Simulation summary

Co5CuP (P4/mmm, no. 123)
functional: DFT-HSE06
calculated VBM–CBM gap: 0.00 eV

Ba2MnO3 (P-3m1, no. 164)
functional: LDA+U
magnetization M: 0.83 μB per atom

Ge2HfZrO6 (Pm, no. 6)
functional: DFT-HSE06
formation energy from the elements: -2.58 eV atom⁻¹

Ag2MgSiO4 (I-4, no. 82), at 4 GPa
functional: SCAN
m_e*: 0.39 m0